## InAlGa₂P₃As in Pm, monoclinic
rSCAN results
calculated band gap: 1.5 eV

## CaYCd₂ in Fm3̄m, cubic
HSE06 results
calculated band gap: 0.0 eV

## NbFeP in F-43m, on the lattice of NbFeAs
HSE06 results
calculated band gap: 1.3 eV

## AsCl₂Br in P1, triclinic
M05 results
calculated band gap: 4.9 eV

## B2 ScIr in Pm-3m
LDA (VWN) results
calculated band gap: 0.0 eV

## ZrIr₂SSe₅ in Cm, monoclinic
LAK results
calculated band gap: 0.0 eV

## CaGaAlSe2S2 in P21, -1.6% biaxial strain in the (010) plane
r²SCAN+D3(BJ)-ATM results
calculated band gap: 1.6 eV

## cadmium carbodiimide in R3̄m, rhombohedral, +1% biaxial strain in (0001), no Poisson relaxation
GW (G₀W₀@HSE06) results
calculated band gap: 4.2 eV

## CuIn₃P₂S₂ in P4̄m2, tetragonal
AK13 results
calculated band gap: 0.7 eV

## YCuS₂ in P4̄2₁m, tetragonal
HSE06 results
calculated band gap: 2.3 eV

## SrPbHf2S5O in Imm2
DD-r²SCANH results
calculated band gap: 1.7 eV

## PbAg₂Se₂ in I4/mmm, tetragonal
LDA results
calculated band gap: 0.0 eV